| Compound | Space group | Theory | Result |
|---|---|---|---|
| AgAu₅ | P4/mmm, No. 123 | r²SCAN | average QTAIM atomic volume of Ag 15.7 Å3; average QTAIM atomic volume of Au 17.8 Å3 |
| Y₃Fe₂Ni₇ | R3̄m, No. 166 | r²SCAN | average QTAIM atomic volume of Y 14.6 Å3; average QTAIM atomic volume of Fe 12.8 Å3; average QTAIM atomic volume of Ni 15.0 Å3 |
| iridium monoboride | P4/nmm, No. 129 | r²SCAN | average QTAIM atomic volume of Ir 16.0 Å3; average QTAIM atomic volume of B 5.4 Å3 |
| LaCoC₂ | P4₁, No. 76 | r²SCAN | average QTAIM atomic volume of La 19.2 Å3; average QTAIM atomic volume of Co 13.0 Å3; average QTAIM atomic volume of C 10.9 Å3 |